First-principles data

monoclinic Na₂NiV₂O₄F₆·2H₂O in No. 14 was studied in r2SCAN+U shifted to the HSE06 gap, where its refractive index at 589 nm normal to the ab plane equals 1.63, its na(589 nm) equals 1.79 and its refractive index nb at 589 nm equals 1.97.
Within r2SCAN+U shifted to the HSE06 gap, orthorhombic BaLa₂VO₅ in No. 71 is found to have a na(589 nm) of 2.29, a refractive index nb at 589 nm of 2.04 and a n (E ∥ c, λ = 589 nm) of 2.40.
monoclinic HoBr₃ in No. 12 was studied in r2SCAN+rVV10 shifted to the HSE06 gap, where its refractive index at 589 nm normal to the ab plane equals 1.89, its na(589 nm) equals 1.92 and its refractive index nb at 589 nm equals 1.92.
rhombohedral ordered BaTe₀.₅S₀.₅ in No. 160 was studied in r2SCAN+rVV10 shifted to the HSE06 gap, where its ordinary-ray index of refraction at a wavelength of 589 nm equals 2.38 and its n (E ∥ c, λ = 589 nm) equals 2.48.
monoclinic Ca₂ZnSbP in No. 11 was studied in r2SCAN+rVV10 shifted to the HSE06 gap, where its RI at 589 nm (13° from the c axis) equals 3.54, its refractive index at 589 nm in a direction 29° from the a axis equals 4.27 and its refractive index nb at 589 nm equals 4.33.
monoclinic CuAu₂F₆ in No. 15 was studied in r2SCAN shifted to the HSE06 gap, where its refractive index at 589 nm for light polarized nearly perpendicular to the ab plane equals 1.78, its refractive index nb at 589 nm equals 2.25 and its refractive index at 589 nm in a direction 5° from the a axis equals 2.63.
Within r2SCAN shifted to the HSE06 gap, monoclinic CuGaW₂O₈ in No. 15 is found to have a refractive index nb at 589 nm of 3.17, a refractive index at 589 nm nearly normal to the bc plane of 3.25 and a RI at 589 nm (5° from the c axis) of 3.53.
Within r2SCAN+rVV10 shifted to the HSE06 gap, C15H11BrO2S in P-1 is found to have a refractive index at 589 nm in a direction 19° from the b axis of 1.63, a refractive index at 589 nm in a direction 35° from the a axis of 1.98 and a RI at 589 nm (26° from the c axis) of 2.32.
rhombohedral LiPbP in No. 166 was studied in r2SCAN+rVV10 shifted to the HSE06 gap, where its ordinary-ray index of refraction at a wavelength of 589 nm equals 4.59 and its n (E ∥ c, λ = 589 nm) equals 3.61.
monoclinic Ti₅TaO₁₂ in No. 12 was studied in r2SCAN+U shifted to the HSE06 gap, where its refractive index at 589 nm in a direction 48° from the a axis equals 1.33, its RI at 589 nm (25° from the c axis) equals 2.40 and its refractive index nb at 589 nm equals 2.41.
RbFeAs2O7 in P-1 was studied in r2SCAN+U shifted to the HSE06 gap, where its RI at 589 nm (36° from the c axis) equals 1.78, its refractive index at 589 nm in a direction 40° from the a axis equals 1.80 and its refractive index at 589 nm in a direction 30° from the b axis equals 1.83.
tetragonal KBaUO₄ in No. 107 was studied in r2SCAN+U shifted to the HSE06 gap, where its ordinary-ray index of refraction at a wavelength of 589 nm equals 1.89 and its n (E ∥ c, λ = 589 nm) equals 1.97.
Within r2SCAN+rVV10 shifted to the HSE06 gap, monoclinic Rb₂ZrBr₈ in No. 12 is found to have a refractive index nb at 589 nm of 1.78, a RI at 589 nm (54° from the c axis) of 1.78 and a refractive index at 589 nm in a direction 22° from the a axis of 2.44.
Within r2SCAN+U shifted to the HSE06 gap, trigonal K₄MnMo₄O₁₅ in No. 147 is found to have an ordinary-ray index of refraction at a wavelength of 589 nm of 1.98 and a n (E ∥ c, λ = 589 nm) of 1.92.
SrBiGaS4 in P21/m was studied in r2SCAN+rVV10 shifted to the HSE06 gap, where its refractive index nb at 589 nm equals 2.84, its refractive index at 589 nm in a direction 32° from the a axis equals 2.92 and its RI at 589 nm (14° from the c axis) equals 2.95.
C2H3N3S in P21/c was studied in r2SCAN+rVV10 shifted to the HSE06 gap, where its refractive index nb at 589 nm equals 1.76, its refractive index at 589 nm in a direction 22° from the a axis equals 1.93 and its RI at 589 nm (54° from the c axis) equals 2.03.
monoclinic Ho(CH₃ON)₂(HCO₂)₃ in No. 5 was studied in r2SCAN shifted to the HSE06 gap, where its refractive index at 589 nm in a direction 24° from the a axis equals 1.59, its RI at 589 nm (43° from the c axis) equals 1.64 and its refractive index nb at 589 nm equals 1.64.
monoclinic Tl₃NdSm₂S₆ in No. 12 was studied in r2SCAN+rVV10 shifted to the HSE06 gap, where its refractive index nb at 589 nm equals 2.76, its na(589 nm) equals 2.76 and its refractive index at 589 nm normal to the ab plane equals 2.81.
Within r2SCAN+rVV10 shifted to the HSE06 gap, monoclinic Ti(SO₄)₂ in No. 12 is found to have a refractive index nb at 589 nm of 1.67, a refractive index at 589 nm in a direction 44° from the a axis of 1.91 and a RI at 589 nm (35° from the c axis) of 2.02.
Li2AgBr2Cl in Cmc21 was studied in r2SCAN+rVV10 shifted to the HSE06 gap, where its na(589 nm) equals 1.77, its refractive index nb at 589 nm equals 1.76 and its n (E ∥ c, λ = 589 nm) equals 1.77.
monoclinic C₁₀H₂₄Br₂GeP₂ in No. 15 was studied in r2SCAN+rVV10 shifted to the HSE06 gap, where its refractive index nb at 589 nm equals 1.81, its RI at 589 nm (30° from the c axis) equals 1.84 and its refractive index at 589 nm in a direction 54° from the a axis equals 1.95.
OsICl6 in C2/m was studied in r2SCAN+rVV10 shifted to the HSE06 gap, where its refractive index at 589 nm nearly normal to the bc plane equals 2.60, its RI at 589 nm (9° from the c axis) equals 2.66 and its refractive index nb at 589 nm equals 2.84.
monoclinic Ba₂PdCl₆ in No. 14 was studied in r2SCAN+rVV10 shifted to the HSE06 gap, where its RI at 589 nm (34° from the c axis) equals 1.89, its refractive index nb at 589 nm equals 1.92 and its refractive index at 589 nm in a direction 34° from the a axis equals 1.96.
monoclinic CsScH₂As₂O₈ in No. 14 was studied in r2SCAN shifted to the HSE06 gap, where its RI at 589 nm (25° from the c axis) equals 1.70, its refractive index nb at 589 nm equals 1.70 and its refractive index at 589 nm in a direction 31° from the a axis equals 1.72.
LiFeMoO4Cl in P21/m was studied in r2SCAN+U shifted to the HSE06 gap, where its refractive index at 589 nm in a direction 12° from the a axis equals 2.00, its refractive index nb at 589 nm equals 2.00 and its RI at 589 nm (13° from the c axis) equals 2.10.
triclinic (H₃O)TcO₄ in No. 1 was studied in r2SCAN+rVV10 shifted to the HSE06 gap, where its na(589 nm) equals 2.01, its refractive index at 589 nm in a direction 12° from the b axis equals 2.01 and its RI at 589 nm (27° from the c axis) equals 2.06.
Within r2SCAN shifted to the HSE06 gap, Li2BaAs2 in I4/mmm is found to have an ordinary-ray index of refraction at a wavelength of 589 nm of 3.24 and a n (E ∥ c, λ = 589 nm) of 3.71.
trigonal RbMo(SO₄)₂ in No. 147 was studied in r2SCAN+U shifted to the HSE06 gap, where its ordinary-ray index of refraction at a wavelength of 589 nm equals 1.69 and its n (E ∥ c, λ = 589 nm) equals 1.70.
Within r2SCAN+rVV10 shifted to the HSE06 gap, triclinic C₁₂H₁₁N₃O₃ in No. 2 is found to have a RI at 589 nm (41° from the c axis) of 1.52, a refractive index at 589 nm in a direction 34° from the a axis of 1.96 and a refractive index at 589 nm in a direction 47° from the b axis of 2.44.
Within r2SCAN shifted to the HSE06 gap with spin–orbit coupling, Rb2LaBiTe4 in P2/m is found to have a RI at 589 nm (8° from the c axis) of 3.24, a refractive index at 589 nm nearly normal to the bc plane of 4.01 and a refractive index nb at 589 nm of 4.32.
trigonal GdAg₂InO₄ in No. 164 was studied in r2SCAN shifted to the HSE06 gap, where its ordinary-ray index of refraction at a wavelength of 589 nm equals 2.27 and its n (E ∥ c, λ = 589 nm) equals 2.17.
orthorhombic CsRbCuAs in No. 40 was studied in r2SCAN+rVV10 shifted to the HSE06 gap, where its na(589 nm) equals 3.39, its refractive index nb at 589 nm equals 3.39 and its n (E ∥ c, λ = 589 nm) equals 2.65.